Computed values

amorphous-phase InGaZnO₄, Zn atom (bonded to 4 O at 1.89 to 2.12 Å), defect-free, quenched sample 4 by r2SCAN with semicore states (remark: such values missed their lab check; a learned potential made the glass) => ⁶⁷Zn quadrupolar coupling constant C_Q -31.6 MHz